Simulation summary

At the r2SCAN level, O-vacancy defect near the interface between Al2SiO5 and GaN(0001) (5.0 Å into the amorphous Al2SiO5 from interface 1, the Ga face, (0001), of GaN against Al2SiO5, total charge 0, reaction: the O vacancy + H2 → 2 H on its cations) (remark: one path at one site in one model; may include a change elsewhere in the stack; not checked against measurements) shows a forward barrier of 1.72 eV, a reverse barrier of 2.37 eV and a reaction energy (final less initial state) of -0.65 eV.

At the r2SCAN level, an O vacancy near the interface of HfO2 on SiO2 on Si(110) (0.9 Å into the amorphous HfO2 from interface 2, the first interface of SiO2 with HfO2, total charge +1, reaction: H in the O vacancy → the vacancy + H on a nearby anion) (remark: one path at one site in one model; not checked against measurements) shows a forward barrier of 3.17 eV.

According to RPBE, near-interface V_O, SiO2 on Si-strained Si0.75Ge0.25(001) (5.7 Å into the amorphous SiO2 from interface 1, total charge 0, reaction: Si-Si + HCl → Si-Cl + H-Si) (remark: one path at one site in one model; an end point may not be fully relaxed; may include a change elsewhere in the stack; more than one step, with one saddle converged; the reactants have a lower arrangement; not checked against measurements) has a forward barrier of 1.49 eV.

According to r2SCAN+rVV10, a Si dangling bond (backed by three C) near the interface of SiO2 on the polar faces of 4H-SiC (0.8 Å into the 4H-SiC from interface 1, the Si face, (0001), of 4H-SiC against SiO2, total charge 0, reaction: Si-F + H2O → Si-OH + HF) (remark: one path at one site in one model; not checked against measurements) has a forward barrier of 2.61 eV, a reverse barrier of 2.18 eV and a reaction energy (final less initial state) of 0.43 eV.

According to r2SCAN+rVV10, an O vacancy in the interfacial region of orthorhombic HfO2(100) on amorphous SiO2 (5.0 Å into the amorphous SiO2 from interface 1, total charge 0, reaction: Si-Si + a free H atom → Si• + H-Si, or a bridge of H) (remark: one path at one site in one model; an end point may not be fully relaxed; may include a change elsewhere in the stack; the start is hardly a minimum; not checked against measurements) has a forward barrier of 0.00 eV and a reaction energy (final less initial state) of -1.44 eV.

At the HSE06+D3(BJ) level, an O vacancy near the interface of an amorphous Al2O3 layer on a WSe2 monolayer (3.2 Å into the amorphous Al2O3 from interface 1, total charge +1, reaction: H in the O vacancy → the vacancy + H on a nearby anion) (remark: one path at one site in one model; an end point may not be fully relaxed; may include a change elsewhere in the stack; a higher saddle may be missing; not checked against measurements) shows a forward barrier of 2.83 eV.